DFT results

With HSE06 on r2SCAN geometries, we obtain for Cr_Ga at the As core of the 30° Shockley partial dislocation in GaAs (F$\bar{4}$3m) (Burgers vector 1/6⟨112⟩, line along ⟨110⟩, glide plane (111), core structure: glide set, with its core atoms paired along the line, one defect per 16.0 Å of line) (remark: the same calculation in r2SCAN missed its lab check in Si; includes the potential of a charged line, which depends on the cell) a dislocation binding energy of the defect with charge -1, positive if attractive of 1.14 eV.